hybrid DFT (HSE06) predicts that KCuMnCl5 (C2/c) has a maximum absolute site-projected moment within Mn spheres of 4.41 μ_B and a maximum absolute site-projected moment within Cu spheres of 0.65 μ_B.
DFT (r2SCAN) predicts that Y2Pd3Al9 (C2/c) has a plasma frequency ω_p of 1.88 eV, a r.m.s. Fermi speed of 2.28 ×10⁵ m/s, an electrical resistivity times electron MFP of 34.4 ×10⁻¹⁶ Ω m², a minimum plasma frequency of 1.73 eV, a largest intraband plasma frequency of 2.10 eV and a resistivity scaling figure of merit ρλ for the best axis of 28.7 ×10⁻¹⁶ Ω m².
DFT (r2SCAN) gives Ca2Pt3CuSn4 (P-4m2) a ΔE_f of -0.68 eV atom⁻¹.
r2SCAN+rVV10 gives C8H16Cu4I4S4 (P4/n) a calculated direct gap E_g^dir of 1.87 eV and a calculated E_g^SOC of 1.70 eV.